Computed values

rMS-RPBEl predicts that Ba4Rh2Ag (space group I-42d) has an electronic DOS in a window of about ±0.4 eV centered on the Fermi energy of 0.481 states/eV per atom.

r²SCAN predicts that In substituting for Sb (In_{Sb}) in Sc₁₀Sn₃Sb₃ (space group P31m) (on 1 of 9 sublattice sites) has an electronic DOS in a window of about ±0.4 eV centered on the Fermi energy of 0.744 states/eV per atom.